Computed values

Calculations on vacancy-mediated migration of Ca in trimolybdenum silicide (Mo3Si) [Pm-3n] (substitutional on the Mo site, paired with V_Mo) with optB86b-vdW on r2SCAN geometries (remark: not checked against measurements; activation energies built on it missed their lab check) yield an E_m along [010] of 4.01 eV, an upper bound on the barrier to 3D long-range migration, E_m of 4.16 eV and an E_saddle,max (solute hops) − E_min (solute–vacancy pair) of 4.01 eV.
With RPBE on r2SCAN geometries, we obtain for Ag diffusing interstitially in tantalum diboride (TaB2) [P6/mmm] (remark: not checked against measurements) an in-plane migration barrier, (001) plane of 3.32 eV, an upper bound on the barrier to 3D long-range migration, E_m of 4.39 eV, a solution energy at the highest saddle point, relative to bulk Ag of 12.50 eV, an energy cost of the true interstitial over the most stable form, where it replaces a host atom on its site of 4.24 eV and an activation energy for migration as a true interstitial, with no stop on a host atom's site of 0.14 eV.
With PBEsol on r2SCAN geometries, we obtain for Rh diffusing interstitially in tantalum (Ta) [Im-3m] (remark: not checked against measurements; activation energies built on it missed their lab check) an E_m along [010] of 0.07 eV and a migration energy for three-dimensional diffusion of 0.07 eV.
With DFT (PBEsol), we obtain for diffusion of the pair of substitutional Cl and a vacancy on N sites along the Σ3 (111)[1-10] symmetric tilt grain boundary in rock-salt TiN (remark: not checked against measurements) an E_m along [1-10] of 3.29 eV, an E_m along [11-2] of 3.29 eV, a migration barrier along the easiest direction, referenced to bulk of -0.17 eV and a migration barrier in the easiest direction minus the bulk's, plus the segregation energy of -0.64 eV.
Calculations on vacancy-mediated migration of Bi in hafnium (Hf) [P63/mmc] (substitutional on the Hf site, paired with V_Hf) with DFT (r2SCAN) (remark: not checked against measurements) yield an in-plane migration barrier, (001) plane of 0.99 eV, an upper bound on the barrier to 3D long-range migration, E_m of 1.16 eV, an E_saddle,max (solute hops) − E_min (solute–vacancy pair) of 0.99 eV and a solute–vacancy binding enthalpy at 0 K (positive when the pair is bound) of 0.40 eV.
With RPBE on r2SCAN geometries, we obtain for vacancy-mediated migration of Au in molybdenum phosphide (MoP) [P-6m2] (substitutional on the P site, paired with V_P) (remark: not checked against measurements; activation energies built on it missed their lab check) an in-plane migration barrier, (001) plane of 1.64 eV, an upper bound on the barrier to 3D long-range migration, E_m of 3.77 eV and an E_saddle,max (solute hops) − E_min (solute–vacancy pair) of 1.58 eV.
With RPBE, we obtain for diffusion of the interstitial C along the (211) twin boundary in C11b WSi2 (remark: not checked against measurements; some host atoms leave their sites in the lowest form) an E_m along [1-20] of 1.33 eV, an E_m along [21-5] of 1.33 eV, a migration barrier along the easiest direction, referenced to bulk of 0.53 eV and a migration barrier in the easiest direction minus the bulk's, plus the segregation energy of -1.79 eV.
Calculations on the Si adatom on the Mo/Si-terminated (110) surface of C11b MoSi2 (bulk-terminated surface) with RPBE (remark: the same calculation in r2SCAN missed its lab check on pure metals' adatoms; this ideal face wouldn't be stable in equilibrium) yield a migration barrier parallel to [-110] of 0.66 eV and an activation energy for migration across [-110] of 0.66 eV.
Calculations on Si migration by the interstitial mechanism in V2N [P-31m] with RPBE on r2SCAN geometries (remark: not checked against measurements) yield an in-plane migration barrier, (001) plane of 2.01 eV, a migration energy for three-dimensional diffusion of 2.52 eV and a solution energy at the highest saddle point, relative to bulk Si of 5.94 eV.
With RPBE on r2SCAN geometries, we obtain for vacancy-mediated migration of Cd in AlOs [Pm-3m] (substitutional on the Os site, paired with V_Os) (remark: not checked against measurements; an upper bound; activation energies built on it missed their lab check) a migration energy for three-dimensional diffusion of 2.89 eV and an E_saddle,max (solute hops) − E_min (solute–vacancy pair) of 1.66 eV.
Calculations on Be diffusing interstitially in iridium oxide (IrO2) [P42/mnm] with RPBE on r2SCAN geometries (remark: not checked against measurements) yield an E_m along [001] of 0.91 eV, a migration energy for three-dimensional diffusion of 2.17 eV and a solution energy at the highest saddle point, relative to bulk Be of -0.73 eV.
Calculations on Pt migration by the interstitial mechanism in MgO [Fm-3m] (path: the lowest for long-range travel, charge +2) with hybrid DFT (HSE06) (remark: not checked against measurements) yield a barrier height for migration of 0.99 eV, a migration volume (positive if pressure raises the barrier) of -1.0 Å^3, a dE_m/dε for in-plane biaxial strain, (001) plane (ε > 0 in tension, min. over orientations) of -23 meV/%, a strain derivative of the migration barrier for biaxial strain in the (001) plane (tensile positive), maximum over orientations of 87 meV/%, a minimum strain derivative of the migration barrier over orientations, uniaxial stress along [110] (tensile strain positive) of -24 meV/% and a largest (most positive) strain coefficient of the migration energy among orientations, under uniaxial tension along [110] of 107 meV/%.
Calculations on Be migration by the vacancy mechanism in Ta2N [P-31m] (on Ta's site, paired with a vacancy of Ta) with DFT (r2SCAN) (remark: not checked against measurements; activation energies built on it missed their lab check) yield an in-plane migration barrier, (001) plane of 3.24 eV, an upper bound on the barrier to 3D long-range migration, E_m of 3.60 eV and an E_saddle,max (solute hops) − E_min (solute–vacancy pair) of 3.24 eV.
With optB86b-vdW on r2SCAN geometries, we obtain for Pt diffusing interstitially in hafnium carbide (HfC) [Fm-3m] (remark: not checked against measurements) a migration energy for three-dimensional diffusion of 2.62 eV, a solution energy at the highest saddle point, relative to bulk Pt of 9.60 eV, an energy cost of the true interstitial over the most stable form, where it replaces a host atom on its site of 2.21 eV and an activation energy for migration as a true interstitial, with no stop on a host atom's site of 0.42 eV.
Calculations on vacancy-mediated migration of Rh in iridium monosilicide (IrSi) [Pnma] (starting pair Rh_Si–V_Si, lowest pair with Rh at Ir's site, cell axes with b < a < c) with PBEsol on r2SCAN geometries (remark: not checked against measurements; an upper bound; activation energies built on it missed their lab check) yield an E_m along [010] of 0.93 eV, an upper bound on the barrier to 3D long-range migration, E_m of 2.22 eV and an E_saddle,max (solute hops) − E_min (solute–vacancy pair) of 0.37 eV.
With optB86b-vdW on r2SCAN geometries, we obtain for Zn diffusing interstitially in cobalt disilicide (CoSi2) [Fm-3m] (remark: not checked against measurements) a migration energy for three-dimensional diffusion of 2.61 eV and a solution energy at the highest saddle point, relative to bulk Zn of 4.24 eV.
With optB86b-vdW on r2SCAN geometries, we obtain for Re diffusing interstitially in titanium disilicide (TiSi2) [Cmcm] (b > c > a) (remark: not checked against measurements) an E_m along [100] of 3.04 eV, an in-plane migration barrier, (010) plane of 3.04 eV, an upper bound on the barrier to 3D long-range migration, E_m of 3.97 eV and a solution energy at the highest saddle point, relative to bulk Re of 5.76 eV.
With PBEsol on r2SCAN geometries, we obtain for vacancy-mediated migration of La in titanium monosilicide (TiSi) [Pnma] (replacing silicon, paired with a silicon vacancy, with b < c < a) (remark: not checked against measurements; activation energies built on it missed their lab check) an E_m along [010] of 2.97 eV, an upper bound on the migration barrier within the (100) plane of 4.53 eV, an upper bound on the barrier to 3D long-range migration, E_m of 4.56 eV and an E_saddle,max (solute hops) − E_min (solute–vacancy pair) of 2.97 eV.
Calculations on diffusion of the pair of substitutional Cl and a vacancy on Ru sites along the coincidence interface of RuAl(110) with O-terminated α-quartz SiO2(0001) (coincidence-site match of 10:6 surface cells, θ = 0°, SiO2 strain 1.1%, -1%) with DFT (r2SCAN) (remark: this method missed its lab check; an idealized interface; the host has moments that may be an artifact; not relaxed in its magnetic state; a lower path may exist; the interface was relaxed in a higher electronic state) yield an E_m along [1-10] of 3.63 eV, a migration barrier along the easiest direction, referenced to bulk of 1.33 eV and a migration barrier in the easiest direction minus the bulk's, plus the segregation energy of -6.06 eV.
With PBEsol on r2SCAN geometries, we obtain for vacancy-mediated migration of K in Al3Ru2 [I4/mmm] (substitutional on the Ru site, paired with V_Ru) (remark: not checked against measurements; activation energies built on it missed their lab check) an in-plane migration barrier, (001) plane of 4.23 eV, an upper bound on the barrier to 3D long-range migration, E_m of 8.09 eV and an E_saddle,max (solute hops) − E_min (solute–vacancy pair) of 4.23 eV.
With PBEsol on r2SCAN geometries, we obtain for vacancy-mediated migration of Si in tantalum nitride (TaN) [P-62m] (substitutional on the Ta site, paired with V_Ta) (remark: not checked against measurements; activation energies built on it missed their lab check) an E_m along [001] of 3.81 eV, an upper bound on the barrier to 3D long-range migration, E_m of 5.19 eV and an E_saddle,max (solute hops) − E_min (solute–vacancy pair) of 3.68 eV.
With PBEsol on r2SCAN geometries, we obtain for vacancy-mediated migration of Y in osmium (Os) [P63/mmc] (substitutional on the Os site, paired with V_Os) (remark: not checked against measurements) an in-plane migration barrier, (001) plane of 3.14 eV, an upper bound on the barrier to 3D long-range migration, E_m of 3.32 eV, an E_saddle,max (solute hops) − E_min (solute–vacancy pair) of 0.81 eV and a solute–vacancy binding enthalpy at 0 K (positive when the pair is bound) of 0.96 eV.
Calculations on vacancy-mediated migration of Y in pentatitanium trisilicide (Ti5Si3) [P63/mcm] (substitutional on the Ti site, paired with V_Ti) with optB86b-vdW on r2SCAN geometries (remark: not checked against measurements; an upper bound; activation energies built on it missed their lab check) yield an E_m along [001] of 2.75 eV, an upper bound on the barrier to 3D long-range migration, E_m of 4.07 eV and an E_saddle,max (solute hops) − E_min (solute–vacancy pair) of 1.54 eV.
With DFT (PBEsol), we obtain for diffusion of the O self-interstitial along the (011) twin boundary in monoclinic HfO2 (charge -2) (remark: the same calculation in r2SCAN missed its lab check; no finite-size charge correction; the two grains differ in potential) an E_m along [100] of 1.02 eV, an E_m in the plane, perpendicular to [100] of 1.02 eV and a migration barrier along the easiest direction, referenced to bulk of 0.80 eV.
Calculations on Ru migration by the interstitial mechanism in Ni2Si [Pnma] (axes b < a < c) with RPBE on r2SCAN geometries (remark: not checked against measurements) yield an E_m along [010] of 1.67 eV and a solution energy at the highest saddle point, relative to bulk Ru of 4.42 eV.
With RPBE on r2SCAN geometries, we obtain for Cr diffusing interstitially in titanium carbide (TiC) [Fm-3m] (remark: not checked against measurements) a migration energy for three-dimensional diffusion of 0.73 eV and a solution energy at the highest saddle point, relative to bulk Cr of 7.02 eV.
With RPBE on r2SCAN geometries, we obtain for vacancy-mediated migration of Nb in AlSc [Pm-3m] (substitutional on the Sc site, paired with V_Sc) (remark: not checked against measurements; the whole cell distorts, so it may depend on the cell's size; activation energies built on it missed their lab check) a migration energy for three-dimensional diffusion of 1.47 eV and an E_saddle,max (solute hops) − E_min (solute–vacancy pair) of 1.47 eV.
Calculations on vacancy-mediated migration of Ag in trinickel silicide (Ni3Si) [Pm-3m] (substitutional on the Ni site, paired with V_Ni) with RPBE on r2SCAN geometries (remark: not checked against measurements; an upper bound; activation energies built on it missed their lab check) yield a migration energy for three-dimensional diffusion of 1.09 eV and an E_saddle,max (solute hops) − E_min (solute–vacancy pair) of 0.38 eV.
With DFT (r2SCAN), we obtain for B diffusing interstitially in gallium antimonide (GaSb) (path: the lowest for long-range travel, charge +1) (remark: not checked against measurements) a barrier height for migration of 0.75 eV.
Calculations on Hf diffusing interstitially in boron nitride (BN) [F-43m] (path: the lowest for long-range travel, charge +2) with hybrid DFT (HSE06) (remark: not checked against measurements) yield a barrier height for migration of 3.99 eV, a migration volume (positive if pressure raises the barrier) of -1.2 Å^3, a dE_m/dε for in-plane biaxial strain, (001) plane (ε > 0 in tension, min. over orientations) of -66 meV/%, a strain derivative of the migration barrier for biaxial strain in the (001) plane (tensile positive), maximum over orientations of 112 meV/%, a minimum strain derivative of the migration barrier over orientations, uniaxial stress along [110] (tensile strain positive) of -149 meV/% and a largest (most positive) strain coefficient of the migration energy among orientations, under uniaxial tension along [110] of 90 meV/%.
With DFT (r2SCAN), we obtain for diffusion of the pair of substitutional Mg and a vacancy on Ru sites in bulk CsCl-type RuAl (remark: not checked against measurements) a migration energy (E_m) of 2.34 eV.
Calculations on P migration by the interstitial mechanism in cubic Y2O3 [Ia-3] (path: the lowest for long-range travel, charge -1) with hybrid DFT (HSE06) (remark: not checked against measurements) yield a barrier height for migration of 1.13 eV.